Calculated properties

Ba2SeH2 (I4/mmm)
functional: PET-OMAD-S (machine-learned potential)
bulk modulus: 36 GPa

Ba2HFCl2 (P-4m2)
functional: DFT-PBEsol
bulk modulus: 43 GPa

SnPtS3Te (P3m1)
functional: rVV10
bulk modulus: 37 GPa

SrScNiAs2 (I-4m2)
functional: PET-OMat-S (machine-learned potential)
bulk modulus: 54 GPa

HfSi2GeO8 (Cmm2)
functional: SevenNet-l3i5 (machine-learned potential)
bulk modulus: 226 GPa

famatinite-type In0.75Ga0.25As
functional: PET-OMAD-S (machine-learned potential)
bulk modulus: 55 GPa

NbTiMo4 (Cmmm)
functional: SevenNet-l3i5 (machine-learned potential)
bulk modulus: 211 GPa

Sn2TeSe6 (P-31m)
functional: HSE06+D3(BJ)
bulk modulus: 38 GPa